Calculated properties

With HSE, we obtain for the (0001) facet of Sc2Ni6Si (No. 164) (10.6 Å film) a calculated band gap of 0.00 eV.
With DFT-LDA, we obtain for RbNaPb2As2 (No. 8) a calculated band gap of 0.19 eV.
With evGW@r²SCAN, we obtain for Bi2Te2O7 (C2/m) a calculated band gap of 4.20 eV.
With sX-LDA, we obtain for the (100) facet of Cs2AuBr7 (No. 139) (15.9 Å film) a calculated band gap of 1.68 eV.